{"compound": "monoclinic HfO2", "system": "H–F defect pair (H(i)–F(O)), 3-fold Hf-coordinated O site, mean distance 2.08 Å, total magnetic moment 1 μB for q = +1 and 0 μB for q = 0, metastable configuration for q = 0", "method": "HSE06", "remark": "one charge is never the lowest (negative U); a lower electronic state was found; such barriers missed their lab check, and real ones can be far lower", "classical electron capture barrier at charge +1 from the configuration coordinate diagram [eV]": 0.04, "electron capture barrier from Marcus theory (initial charge state +1) [eV]": 0.05}